According to r²SCAN, Mg2Ag5Ga4 (#71) has an interband contribution to ε_2 at 0.5 eV of 82, an interband contribution to ε_2 at 0.75 eV of 61, an interband contribution to ε_2 at 1 eV of 49, an interband contribution to ε_2 at 1.25 eV of 38, an interband contribution to ε_2 at 1.5 eV of 24 and an interband contribution to ε_2 at 2 eV of 23.

According to r²SCAN, Hf6PtBi (#200) has an interband contribution to ε_2 at 0.5 eV of 98, an interband contribution to ε_2 at 0.75 eV of 51, an interband contribution to ε_2 at 1 eV of 51, an interband contribution to ε_2 at 1.25 eV of 34, an interband contribution to ε_2 at 1.5 eV of 37 and an interband contribution to ε_2 at 2 eV of 28.